monoclinic ZrO2 (P2_1/c), La_{Zr}–Nb_{Zr} complex, charge -1, spin 1/2, about C1 symmetry, nucleus: O with 1 Zr at 2.02 Å, 1 Nb at 2.03 Å and 1 La at 2.41 Å, 2.03 Å from the atom with the most spin by r2SCAN on HSE06 geometries => e²qQ/h for ¹⁷O -1.81 MHz, spin-up minus spin-down electron count in the atom's Voronoi cell 0.035 electrons
HfZrO4 (Pc), Sb_{Hf} center, polar orthorhombic phase, Hf and Zr in alternate (001) planes, charge 0, spin 1/2, about C1 symmetry, nucleus: O with 2 Zr at 2.16 to 2.27 Å, 1 Sb at 2.17 Å and 1 Hf at 2.25 Å, 2.17 Å from the atom with the most spin by r2SCAN on HSE06 geometries (remark: this charge is never the stable one) => e²qQ/h for ¹⁷O -2.44 MHz, spin-up minus spin-down electron count in the atom's Voronoi cell 0.115 electrons